- Hf₂ON₂ in P1, triclinic, point defect C_N, site 1a at 0.98 0.2 0.92, in the growth that favours it most: r2SCAN with HSE06 band edges formation energy E_f of the defect with charge 0 for a Fermi level at the top of the valence band 2.85 eV, formation energy E_f of the defect with charge -1 for a Fermi level at the top of the valence band 4.08 eV
- wolframite-type magnesium wolframate, point defect Fe_Mg, in the growth that favours it most: r2SCAN with HSE06 band edges (remark: further charges may be stable) formation energy E_f of the defect with charge 0 for a Fermi level at the top of the valence band -0.02 eV
- HfZrO4 in Cmmm, C on Zr's site, in the growth that favours it most: r2SCAN with HSE06 band edges formation energy E_f of the defect with charge +4 for a Fermi level at the top of the valence band -0.93 eV, formation energy E_f of the defect with charge +3 for a Fermi level at the top of the valence band 0.15 eV, formation energy E_f of the defect with charge +1 for a Fermi level at the top of the valence band 1.57 eV, formation energy E_f of the defect with charge 0 for a Fermi level at the top of the valence band 2.51 eV, formation energy E_f of the defect with charge -1 for a Fermi level at the top of the valence band 7.78 eV, formation energy E_f of the defect with charge -2 for a Fermi level at the top of the valence band 11.28 eV
- C₁₆H₁₇N₃O₄ in P1̄, triclinic, point defect Cl_O, site 2i at 0.47 0.39 0.68, in equilibrium with the phases into which the crystal would decompose: r2SCAN+rVV10 with HSE06 band edges (remark: further charges may be stable) formation energy E_f of the defect with charge +1 for a Fermi level at the top of the valence band 0.19 eV
- ZnZrNb₂O₈ in P2, monoclinic, point defect Nb_Zr, in the growth that favours it most: r2SCAN with HSE06 band edges formation energy E_f of the defect with charge +1 for a Fermi level at the top of the valence band -3.67 eV, formation energy E_f of the defect with charge 0 for a Fermi level at the top of the valence band 0.28 eV, formation energy E_f of the defect with charge -1 for a Fermi level at the top of the valence band 4.51 eV
- mullite-type Bi₂Al₄O₉, point defect Pb_Bi, in the growth that favours it most: r2SCAN with HSE06 band edges formation energy E_f of the defect with charge +1 for a Fermi level at the top of the valence band 0.45 eV
- BaCu₂O₂ in I4₁/amd, tetragonal, point defect Baᵢ, in the growth that favours it most: r2SCAN with HSE06 band edges (remark: further charges may be stable) formation energy E_f of the defect with charge +2 for a Fermi level at the top of the valence band -0.10 eV, formation energy E_f of the defect with charge +1 for a Fermi level at the top of the valence band 2.39 eV, formation energy E_f of the defect with charge 0 for a Fermi level at the top of the valence band 4.93 eV
- MgBe₂S₃ in Cc, monoclinic, point defect Mgᵢ, in the growth that favours it most: r2SCAN with HSE06 band edges (remark: further charges may be stable) formation energy E_f of the defect with charge +2 for a Fermi level at the top of the valence band -2.01 eV, formation energy E_f of the defect with charge +1 for a Fermi level at the top of the valence band 1.12 eV, formation energy E_f of the defect with charge 0 for a Fermi level at the top of the valence band 4.27 eV